At the DFT-LDA level, Cd on the Sn site in tetragonal Pt6PdSn in P4/mmm (1 in every 4 substituted) shows a density of states within about 0.4 eV of the Fermi level of 1.055 states/eV per atom.
At the AM05 level, Mg6La2Si3 in P31m shows a density of states within about 0.4 eV of the Fermi level of 0.243 states/eV per atom.
According to r²SCAN+SOC, tetragonal BaSr15 in P4/mmm has a density of states within about 0.4 eV of the Fermi level of 1.251 states/eV per atom.
According to DFT (r2SCAN), tetragonal Ag3Pt4 in I4/mmm has a density of states within about 0.4 eV of the Fermi level of 0.855 states/eV per atom.
At the DFT (PBEsol) level, Cd substituting for Zn (site 2 of 3) in Sr2AuZn4Sn3 in C222 (1 in 12) shows a density of states within about 0.4 eV of the Fermi level of 0.320 states/eV per atom.
At the DFT (PBEsol) level, a neutral H interstitial defect in tetragonal TiTaW2 in P4mm (32 atoms per supercell) shows a density of states within about 0.4 eV of the Fermi level of 1.018 states/eV per atom.
According to hybrid DFT (HSE06), neutral antisite Sc on the Pd sublattice in rhombohedral Sc4PdNi2Ag in R-3m (32 atoms per supercell) has a density of states within about 0.4 eV of the Fermi level of 0.559 states/eV per atom.
At the DFT (PBEsol) level, ZrCrAlC in P-6m2 shows a density of states within about 0.4 eV of the Fermi level of 0.695 states/eV per atom, a spin polarisation near the Fermi level of 16.36 % and a largest spin moment on one atom of 1.196 μB.
At the r²SCAN+SOC level, Sc4Te4Se in C2/m shows a density of states within about 0.4 eV of the Fermi level of 0.461 states/eV per atom.
According to DFT (r2SCAN), monoclinic Cu3AsSSe3 in Cm has a density of states within about 0.4 eV of the Fermi level of 0.308 states/eV per atom.
According to OFR2, Pt substituting for Pd in SrPd4Al8 in C2/m (1 in 8) has a density of states within about 0.4 eV of the Fermi level of 0.287 states/eV per atom.
At the DFT (r2SCAN) level, Al substituting for Ge (9-fold site) in Pd3Ni4Ge4 in Imm2 (1 in 12) shows a density of states within about 0.4 eV of the Fermi level of 0.423 states/eV per atom.
According to DFT (PBEsol), Ta3TiRh4Cu16 in P-43m has a density of states within about 0.4 eV of the Fermi level of 0.479 states/eV per atom and an energy of mixing from TaRhCu4 and TiRhCu4 in the F-43m structure of -3.691 meV/atom.
According to DFT-LDA, neutral antisite S on the Pt sublattice (site 1 of 5) in trigonal Pt5S5Se4Te in P3m1 (45 atoms per supercell) has a density of states within about 0.4 eV of the Fermi level of 0.265 states/eV per atom.
At the SCAN level, a neutral Rh vacancy (next to 10 Rh and 2 Ru) in cubic RuRh7 in Fm-3m (32 atoms per supercell) shows a density of states within about 0.4 eV of the Fermi level of 1.273 states/eV per atom.
At the OFR2 level, Mo on the Ir site in L12 TiIr3 in Pm-3m (1 in every 24 substituted) shows a density of states within about 0.4 eV of the Fermi level of 0.755 states/eV per atom.